orthorhombic Ti₅Si₂Bi (Fmmm, no. 69), Al dopant on a Si site (Al_Si), 1 in every 8 substituted
functional: PBEsol
substitution energy: 1.66 eV

SbAs3Te6 (P21/m), Pb substituting for As (site 1 of 3), 1 in 12
functional: optB88-vdW
remark: doubtful: it includes the strain energy of another functional's geometry
substitution energy: -0.15 eV

tetragonal Mg₂CuGaSe₄ (I4̄2m, no. 121), I dopant on a Se site (I_Se), 1 in every 20 substituted
functional: MACE-MPA-0+D3(BJ) (machine-learned potential)
substitution energy: 0.60 eV

orthorhombic HfTe₅ (Cmcm, no. 63), Ta dopant on a Hf site (Ta_Hf), 1 in every 6 substituted
functional: rVV10
remark: doubtful
substitution energy: 1.71 eV

orthorhombic MnCu₆Ga (Amm2, no. 38), Co dopant on a Cu site (Co_Cu) (site 2 of 4), 1 in every 24 substituted
functional: MACE-MPA-0 (machine-learned potential)
substitution energy: 0.03 eV

rhombohedral HfZrTi₂N₄ (R3̄m, no. 166), Nb dopant on a Hf site (Nb_Hf), 1 in every 4 substituted
functional: PBEsol
substitution energy: 1.27 eV

Zr4CN3 (P-1), Cl substituting for C, 1 in 4
functional: r²SCAN
substitution energy: 2.05 eV

monoclinic In₂Ge₂O₇, Pd dopant on a Ge site (Pd_Ge), 1 in every 6 substituted
functional: PBEsol
substitution energy: 6.03 eV

Ir2Si (Pnma), Sb substituting for Ir (site 1 of 2), 1 in 16
functional: SCAN+rVV10
remark: doubtful: it includes the strain energy of another functional's geometry
substitution energy: 2.88 eV

rhombohedral PdPt₂Sb₂ (R3̄m, no. 166), In dopant on a Sb site (In_Sb), 1 in every 14 substituted
functional: r²SCAN
substitution energy: 0.07 eV

MgZrPtPd (F-43m), Cu substituting for Mg, 1 in 8
functional: r2SCAN+SOC
substitution energy: 1.00 eV

hexagonal Pt₃In₂ (P6₃/mmc, no. 194), Cu dopant on a Pt site (Cu_Pt), 1 in every 24 substituted
functional: PBEsol
substitution energy: 0.64 eV

Hf3Ru4Ge (Pmmm), Al substituting for Ge, 1 in 4
functional: PBEsol
substitution energy: -0.93 eV

cubic V₆PtGa (Pm3̄, no. 200), Sn dopant on a Ga site (Sn_Ga), 1 in every 4 substituted
functional: PET-OMat-S (machine-learned potential)
substitution energy: 0.67 eV

tetragonal Ta₂Se (P4/nmm, no. 129), N dopant on a Se site (N_Se), 1 in every 8 substituted
functional: r²SCAN
remark: doubtful: it includes the strain energy of another functional's geometry
substitution energy: -0.14 eV

orthorhombic Cd₅ZnTe₆ (I222, no. 23), Sb dopant on a Te site (Sb_Te) (next to 3 Cd and 1 Zn), 1 in every 12 substituted
functional: LDA
remark: doubtful: it includes the strain energy of another functional's geometry
substitution energy: 1.21 eV

Ca6PdSb2 (P-62m), P substituting for Sb, 1 in 6
functional: r²SCAN
substitution energy: 0.15 eV

monoclinic CsRb₃Zn₂Sn₂ (Pm, no. 6), Ga dopant on a Zn site (Ga_Zn), 1 in every 8 substituted
functional: PBEsol
substitution energy: 0.16 eV

hexagonal Sc₃Pd₂In₃ (P6̄2m, no. 189), Pb dopant on an In site (Pb_In), 1 in every 9 substituted
functional: PET-OMat-S (machine-learned potential)
substitution energy: 0.32 eV

orthorhombic NbPt₂ (Immm, no. 71), In dopant on a Pt site (In_Pt), 1 in every 18 substituted
functional: optB88-vdW
remark: doubtful: it includes the strain energy of another functional's geometry
substitution energy: 1.15 eV

C15 TiCo₂, Ca dopant on a Co site (Ca_Co), 1 in every 16 substituted
functional: HSE06
substitution energy: 3.22 eV

triclinic In₃Ga₅P₂As₆ (P1, no. 1), Mg dopant on an In site (Mg_In) (site 3 of 3), 1 in every 6 substituted
functional: r2SCAN+D3(BJ)-ATM
remark: doubtful
substitution energy: 0.05 eV

tetragonal CuHg₂GaS₄ (I4̄, no. 82), In dopant on a Hg site (In_Hg) (site 1 of 2), 1 in every 8 substituted
functional: LDA
remark: doubtful: it includes the strain energy of another functional's geometry
substitution energy: -0.06 eV

tetragonal Ti₅Ta₃N₄ (P4mm, no. 99), W dopant on a Ti site (W_Ti) (site 1 of 5), 1 in every 20 substituted
functional: PET-OMAD-S (machine-learned potential)
substitution energy: 0.30 eV